First-principles data

Calculations on zirconium incorporated on the yttrium sublattice in cubic Laves phase YCo2 (Fd-3m, no. 227) (1 in 8) with SOGGA11 yield a density of states within about 0.4 eV of the Fermi energy of 1.377 states/eV per atom, a spin polarization near the Fermi level of -46.88 %, a total spin magnetic moment of the cell of 13.98 μB and a largest local magnetic moment (spin contribution) of 1.040 μB. Calculations on TiV3Mo4Pd4 (I4mm, no. 107) with HSE06 hybrid DFT yield a V/N of 14.7 A^3/atom.